Calculated properties

r2SCAN+rVV10 predicts that hydroxylated monoclinic ZrO2(-111), with 4.5 bridging OH per nm², after adsorbing 4.5 HCl per nm² (1.33 nm² cell) (remark: a rebuilt layer, which a real surface needn't reach; from a provisional projection) has an average O-Zr back-bond ICOHP before surface modification (bonds that stay intact, surface O that receives 1 added H) of -4.36 eV and a post-modification mean ICOHP of surviving back bonds to Zr at surface O bonded to 1 added H of -2.93 eV.